Compound  Symmetry  System  Method  Calculated band gap [eV]  experiment
Hf₂TaN  No. 65  fixed Hf₂ZrN cell  HISS  0.00  -
27R-SiC  -  +1.5% uniaxial deformation along [11̄00]  optB86b-vdW  1.94  unstrained SiC (3C): band gap = 2.3 eV (indirect; same value listed for 0 K and room temperature)